formula	system	method	remark	result
amorphous phase of In-Ga-Zn-O with 5:1:3 cation stoichiometry	O atom (bonded to 4 In; 3.06 Å from the defect) at an O vacancy (charge 0; the missing O was bonded to 2 In, 1 Ga and 1 Zn; nearest metals In at 1.7 Å, In at 1.9 Å, Zn at 2.6 Å, Ga at 3.2 Å and Ga at 3.3 Å)	LAK on r²SCAN geometries	such values missed their lab check; a learned potential made the glass; the sign means little, as η is near 1	¹⁷O quadrupolar coupling constant C_Q 1.61 MHz
amorphous Ga-Zn oxide (Ga:Zn = 1:5)	O atom (bonded to 1 Ga and 2 Zn; 2.96 Å from the defect) at interstitial H (charge +1; as a hydroxyl; nearest metals Zn at 2.3 Å, Zn at 2.4 Å, Zn at 2.4 Å, Ga at 2.6 Å and Zn at 3.1 Å)	HSE06 on r²SCAN geometries	such values missed their lab check; a learned potential made the glass; includes a lasting rearrangement of the glass	¹⁷O quadrupolar coupling constant C_Q 4.75 MHz
anatase TiO₂(001) without adsorbates	etch step *Ti + *OH + HBr(g) → *Ti-Br + H2O(g) (HBr turning OH into H2O; once the site has reacted with 1 HBr), surface area of 1.28 nm² per cell	ωB97M-V//r²SCAN+rVV10	not checked against measurements; other bonds change too; the surface is metastable, as it has a lower form	E_rxn at the best site found, isolated reactants to isolated products -0.21 eV
amorphous In-Ga-Zn oxide (In:Ga:Zn = 2:1:1)	Zn atom (bonded to 6 O; 3.62 Å from the defect) at an O vacancy holding one H (charge -1; as H on metal; the missing O was bonded to 1 In and 2 Ga; nearest metals Ga at 1.9 Å, Ga at 2.0 Å, In at 2.3 Å, In at 3.0 Å and Zn at 3.5 Å)	LAK on r²SCAN geometries	such values missed their lab check; a learned potential made the glass; it may ionize in a larger cell; metals trap two of the electrons, and in HSE06 such forms are almost never as stable as charge +1	⁶⁷Zn quadrupole coupling constant (C_Q) 9.1 MHz
aminated m-HfO₂(001) with 3.8 bridging NH₂/nm² and 3.8 bridging OH/nm²	F atom (bonded to Hf of the surface; accepting an H bond from N; one of 2 alike) of reacted XeF2 (split into Xe (with no bond to the surface) and 2 × F (on Hf)), adsorbed at a surface density of 0.95 × 10¹⁴ per cm²	r²SCAN ΔSCF on r²SCAN+rVV10 geometries	its lab check passed, but had no case like this; the surface is metastable, as it has a lower form; other products may be lower	binding energy Eb of the fluorine 1s level with respect to the vacuum level of the surface without adsorbates (calibrated to one measured line) 687.76 eV
the reaction cyclo[CH2CHCHCHCHCH]* → C6H6* + H* on Mo/Si-terminated tetragonal MoSi2(110)	-	RPBE//rev-vdW-DF2	-	forward activation barrier from the adsorbed reactant 0.63 eV
Au at the Σ7 (321)[-111] STGB of bcc Mo	Mo substitutional site, 2.3 Å off the boundary plane, 1 solute/0.93 nm²	DFT (r2SCAN)	this method missed its lab check	segregation energy relative to a substitutional site in bulk Mo (negative = favorable segregation) -0.58 eV
dimerized (100) surface of Si₀.₅Ge₀.₅ with (2×1) periodicity and one hydrogen atom adsorbed on each dimer atom	surface Ge atom (bonded to H and 2 Ge, and to Ga of the adsorbate; 0.1 Å above the adsorbate-free surface's top heavy atom) beside reacted GaCl3 (inserted into a surface Ge-Si bond), adsorbed at a surface density of 0.82 × 10¹⁴ per cm²	r²SCAN+rVV10	one random arrangement of the alloy; other products may be lower	bond length d(Ge-H) 1.55 angstrom; d_min(Ge–Ge) 2.43 angstrom; max. Ge-Ge bond distance 2.44 angstrom; Ge–Ga bond length to the adsorbate 2.40 angstrom
amorphous phase of In-Ga-Zn-O with 10:1:1 cation stoichiometry	In atom (bonded to 6 O at 2.11 to 2.26 Å), melt-quench model no. 5, without defects	LAK on r²SCAN geometries	such values missed their lab check, which had only other elements; a learned potential made the glass	C_Q (e²qQ/h) of ¹¹⁵In -151 MHz
Al1 N1	Mn(Al) center, charge -1, spin 5/2, about C3v symmetry, nucleus: Al with 4 N at 1.84 to 1.91 Å, 3.12 Å from the atom with the most spin, mean of 6 alike	hybrid DFT (HSE06)	-	²⁷Al quadrupolar coupling constant -4.60 MHz; EFG asymmetry parameter η 0.46; atomic spin population (Voronoi partitioning) 0.011 electrons; local s-channel spin population (PAW-sphere projection) 0.002 electrons; p-orbital spin population in the atom's PAW sphere 0.002 electrons; atomic d spin population ρd (PAW sphere) 0.002 electrons
amorphous Hf₀.₅Zr₀.₅O₂/amorphous SiO₂ heterostructure	Zr atom (bonded to 5 O at 1.94 to 2.25 Å and 1 Si at 2.88 Å; 2.0 Å from the defect's centre; 1.2 Å into the amorphous Hf0.5Zr0.5O2 from the interface) at an O vacancy (charge 0; 0.3 Å into the amorphous Hf0.5Zr0.5O2 from the interface) in a stack	r²SCAN ΔSCF on HSE06 geometries	atoms' shifts narrowly missed their lab check; one small model of the interface	Zr 3d core-electron binding energy shift (ΔCEBE), zeroed at the interior average of the amorphous Hf₀.₅Zr₀.₅O₂ film without the defect -0.43 eV
initially adsorbate-free Al(111) slab with O added at an areal density of 7.3 nm⁻²	recoil ejection of O from the surface, O knocked outward at 0° to the surface normal, no atom higher, 3 O-Al bonds to the substrate, 0.83 nm² supercell at 0 K	PBEsol on r²SCAN geometries	the same calculation in r2SCAN missed its lab check on differences between elements' cohesive energies	energy to remove a neutral O atom to infinity without relaxation 8.53 eV
amorphous ZnSnO3	reaction Zn-O + H2 → Zn-H + H-O of one molecule with one Zn-O bond, at one 2 Å bond picked for a low transition state, with the attacked Zn bonded to 4 O, and the leaving O to 1 Zn and 2 Sn at angles of 102° and 117° to the bond	rev-vdW-DF2 on r²SCAN+rVV10 geometries	not checked against measurements; a learned potential made the glass; other bonds change too; the search is unsure in glasses with a metal	reactant complex energy with respect to the isolated molecule and the empty glass 0.74 eV
Si₂H₆* on Ni/Si-terminated NiSi(111) bearing 1.9 pre-adsorbed 1-dimethylamino-2-propoxide (dmap) ligands per nm²	1.54 nm² cell, dmap: 1-dimethylamino-2-propoxide	rev-vdW-DF2	the layer has a lower arrangement that the search missed; a rough estimate, and no saddle	E_barrier for adlayer penetration, from the gas phase 0.59 eV
4H-SiC	nearest-neighbor B(C)–Sc(Si) pair, 4H polytype, charge -1, spin 1/2, on the hexagonal site of C and the quasi-cubic site of Si, about Cs symmetry, nucleus: Si with 4 C at 1.86 to 1.89 Å, 4.52 Å from the atom with the most spin, mean of 2 alike	r²SCAN on HSE06 geometries	the isotropic part lacks core polarization	²⁹Si isotropic hyperfine coupling constant -17.4 MHz; A_dip(²⁹Si) (A∥ = A_iso + 2A_dip) -2.35 MHz
MoS₂ (2H polytype, P63/mmc) containing 7.7×10²⁰ Si atoms per cm³ on 2.08% of its S lattice sites	non-SOC calculation, bulk layered phase, ordered array of charge-neutral dopants, undoped lattice constants from r2SCAN+rVV10	LAK on r²SCAN+rVV10 geometries	not checked against measurements	band velocity relative to the undoped band's, corrected for the dopant array's band folding, valence band, at the level one hole per dopant would reach 0.74; Bloch character retained by the unfolded valence band at the energy to which one hole per dopant would empty it 67 %; Si share of the valence band at the Fermi level for one hole per dopant 3.7 %; valence-band character on the replaced host atom in the undoped crystal at the one-hole-per-dopant Fermi level 0.6 %
glassy CaMgSi₂O₆	reaction Mg-O + NH3 → Mg-NH2 + H-O of one molecule with one Mg-O bond, one representative 1.96 Å Mg–O bond, attacked Mg bonded to 4 O, leaving O bonded to 1 Si, 1 Mg and 1 Ca at 104° and 127° to the bond	transition-state theory on r²SCAN+rVV10	not checked against measurements; a learned potential made the glass; other bonds change too; the search is unsure in glasses with a metal; the attacked bond doesn't fully break; no tunnelling or back reaction	common logarithm of the rate per bond in s⁻¹ at sorption equilibrium with 1 bar of gas at 400 °C -8.2; common logarithm of the rate per bond in s⁻¹ at sorption equilibrium with 1 bar of gas at 900 °C -2.5
hydroxylated cubic bixbyite Y₂O₃(111) (3.1 bridging OH/nm²)	Ti atom (in C6H18N3Ti; bonded to 3 N, and to O of the surface) of the adsorbed product of the step O-H* + Ti(NMe2)4 → O-Ti(NMe2)3* + HNMe2, adsorbed at a surface density of 0.52 × 10¹⁴ per cm²	r²SCAN ΔSCF on r²SCAN+rVV10 geometries	its lab check passed, but had no case like this; its calibration, in a metal, may not carry over; the product may have lower forms; less sure, as electrons probably drifted into a level that the hole pulls down; less sure for a transition metal in a compound	binding energy Eb of the titanium 2p3/2 level with respect to the vacuum level of the surface without adsorbates (calibrated to one measured line) 460.25 eV
Si-H/NH-terminated β-Si₃N₄(0001) at 6.0 and 6.0 nm⁻² respectively	etch step (*N)2(*NH)SiH + HCl(g) → (*N)2SiHCl···*NH2 (HCl adding across the Si-N back bond (to *NH)), simulation cell of 1.50 nm²	HSE06-D3(BJ)//r²SCAN+rVV10 with a ωB97M-V cluster correction	not checked against measurements	adsorption energy E_ads before reaction (negative = exothermic) -0.31 eV
otherwise H-terminated diamond(001)-(2×1) surface	reaction H(g) + F* → HF(g) (abstraction by a radical) at a surface C atom, neighbouring C atom carrying H, lateral cell area 1.01 nm²	rev-vdW-DF2//r²SCAN+rVV10	not checked against measurements	E_ads before reaction (negative = bound) -0.07 eV; reaction energy from separated reactants to separated products -0.75 eV; reaction energy from separated reactants to adsorbed products, before desorption -1.25 eV; E_des of the gaseous product 0.50 eV
intermediate 1 in the scission of the Si-O bond of SiGe (cluster model SiH₂(GeH₃)-OH) by HF in an aqueous medium	3 further explicit waters, etchant at 1 mol/L, associative path; at this point: adduct	B3LYP-D4/C-PCM	-	interatomic distance r(Si-O) for the bond to the departing group 1.878 angstrom; d(Si–F) of the new bond 1.777 angstrom; angle subtended at the central atom by the added group and the leaving group 179 deg
O₃ on an initially clean (100) surface of TiC	molecular adsorbate, areal density 0.82 nm⁻²	r²SCAN+rVV10	at best metastable, as a reacted form is lower in r2SCAN+rVV10	net Bader charge of the adsorbate -0.93 e; Φ(with adsorbate) − Φ(without adsorbate) 0.65 eV
amorphous In-Ga-Zn oxide (In:Ga:Zn = 1:2:1)	O atom (bonded to 1 In, 1 Ga and 1 Zn; 3.06 Å from the defect) at an O vacancy holding one H (charge +1; as H on metal; the missing O was bonded to 2 In and 1 Ga; nearest metals Ga at 1.9 Å, In at 2.3 Å, In at 2.3 Å, Zn at 3.0 Å and In at 3.7 Å)	LAK on r²SCAN geometries	such values missed their lab check; a learned potential made the glass	¹⁷O quadrupolar coupling constant C_Q 4.87 MHz
hydroxylated monoclinic ZrO₂(-111) surface (4.5 bridging OH/nm²)	surface O atom (bonded to H and Zr; 0.8 Å above the adsorbate-free surface's top heavy atom) beside intact adsorbed Ti(NMe2)4, adsorbed at a surface density of 0.75 × 10¹⁴ per cm²	PBEsol ΔSCF on r²SCAN+rVV10 geometries	its lab check passed, but had no case like this; a bond of the surface opens	binding energy Eb of the oxygen 1s level with respect to the vacuum level of the surface without adsorbates (calibrated to one measured line) 535.14 eV; XPS chemical shift of O 1s from the substrate component 0.31 eV